compound & space group & case & method & remark & result \\
\hline
Ba3 Fe2 O9 Ru1 & P$\bar{3}$m1 & Os on the Fe site (Os$_\text{Fe}$), 1 of 4 replaced & PBEsol & doubtful & DOS near E$_F$ (about ±0.4 eV) 0.372 states/eV per atom; electron spin polarization in an energy window around E$_F$ -22.27 %; total spin moment per cell 14.27 Bohr magnetons; largest local magnetic moment (spin contribution) 3.565 Bohr magnetons \\
cubic vanadium nitride & - & - & v2-sregTM & - & DOS near E$_F$ (about ±0.4 eV) 0.834 states/eV per atom \\
Mn1 Mo1 Nb1 Ta1 & F$\bar{4}$3m & neutral vacant Mn site (Va$_\text{Mn}$), 32-atom simulation cell & WC & - & DOS near E$_F$ (about ±0.4 eV) 0.762 states/eV per atom \\
Al3 Hf2 Zr2 & P6/mmm & Ti on the Zr site (Ti$_\text{Zr}$), 1 of 12 replaced & r²SCAN+SOC & - & DOS near E$_F$ (about ±0.4 eV) 0.527 states/eV per atom \\